Calculated properties

## TiSnS3Se (Pm, no. 6), at a pressure of 2 GPa
r²SCAN+D3(BJ) results
lowest q = 0 optical phonon frequency ν_opt (minus sign if imaginary): -52.27 1/cm

## F (Cmce, no. 64), at a pressure of 3 GPa
HSE06+D3 results
mean atomic volume: 12.4 A^3/atom